Computed values

formula	case	method	remark	result
clean Cu(111)	C atom (bonded to H and 2 C; one of 2 alike) of intact adsorbed InCp, coverage 1.14 × 10¹⁴ cm⁻²	PBEsol ΔSCF on r2SCAN+rVV10 geometries	its lab check passed, but had no case like this	EB(C 1s) (EF = 0, calibrated to one experimental line) 284.34 eV
bare monoclinic HfO2(-111)	C atom (bonded to H and 2 C; one of 2 alike) of intact adsorbed thiophene, coverage 0.76 per nm²	PBEsol ΔSCF on r2SCAN+rVV10 geometries	its lab check passed, but had no case like this	C 1s binding energy (referenced to the vacuum level of the adsorbate-free surface, calibrated to one measured line) 290.30 eV
Ge(100)-(2×1) with one OH and one H coadsorbed on each dimer in a non-alternating arrangement along the row	C atom (in C5H2F6O2; bonded to 2 C and O) of reacted hexafluoroacetylacetone (enol) (turned into C5H3F6O3 (with OH from the slab, on Ge)), coverage 0.78 × 10¹⁴ cm⁻²	r2SCAN ΔSCF on r2SCAN+rVV10 geometries	its lab check passed, but had no case like this; other products may be lower; less sure, as electrons probably drifted into a level that the hole pulls down	C 1s binding energy (referenced to the vacuum level of the adsorbate-free surface, calibrated to one measured line) 291.76 eV
clean (100)-oriented TiN surface	C atom (in C6H14N; bonded to H, N and 2 C; one of 2 alike) of the adsorbed product of the step SiH3(NiPr2) → SiH3* + NiPr2*, coverage 0.86 × 10¹⁴ cm⁻²	r2SCAN ΔSCF on r2SCAN+rVV10 geometries	its lab check passed, but had no case like this; the product may have lower forms; the hole is probably overscreened in this small cell	EB(C 1s) (EF = 0, calibrated to one experimental line) 286.38 eV
hydroxylated m-ZrO2(-111) at a bridging OH coverage of 4.5 nm⁻²	C atom (bonded to H, 2 C and Hf; C-C 1.46 Å, C-Hf 2.42 Å) of intact adsorbed HfCp2Cl2, coverage 0.75 × 10¹⁴ cm⁻²	HSE06 ΔSCF on r2SCAN+rVV10 geometries	its lab check passed, but had no case like this; partly dissociated, with a bond stretched by over 18%; at best metastable, as a reacted form is lower; a bond of the surface opens	C 1s binding energy (referenced to the vacuum level of the adsorbate-free surface, calibrated to one measured line) 288.16 eV
non-crystalline Al2O3 carrying 7.2 OH per nm² of surface	C atom (in a molecule with no bond to the surface; bonded to 3 H and C) of intact adsorbed Pt(MeCp)Me3, coverage 0.90 × 10¹⁴ cm⁻²	PBEsol ΔSCF on r2SCAN+rVV10 geometries	its lab check passed, but had no case like this; one small patch, and a learned potential made the glass; the surface is metastable, as it has a lower form	C 1s binding energy (referenced to the vacuum level of the adsorbate-free surface, calibrated to one measured line) 289.57 eV
α-cristobalite SiO2(101) slab with single (Q3) silanols at a coverage of 4.9 nm⁻²	C atom (in C10H10Y; bonded to H, 2 C and Y; one of 10 alike) of the adsorbed product of the step O-H* + YCp3 → O-Y(C5H5)2* + CpH, coverage 0.61 × 10¹⁴ cm⁻²	HSE06 ΔSCF on r2SCAN+rVV10 geometries	its lab check passed, but had no case like this; the product may have lower forms	C 1s binding energy (referenced to the vacuum level of the adsorbate-free surface, calibrated to one measured line) 289.40 eV
clean Ir(111)	C atom (bonded to H and 2 C; one of 2 alike) of intact adsorbed (1,5-cyclooctadiene)(ethylcyclopentadienyl)iridium, coverage 0.63 × 10¹⁴ cm⁻²	RPBE ΔSCF on r2SCAN+rVV10 geometries	its lab check passed, but had no case like this; partly dissociated, with a bond stretched by over 18%; a charge-transfer final state, so the main line may lie higher	EB(C 1s) (EF = 0, calibrated to one experimental line) 283.48 eV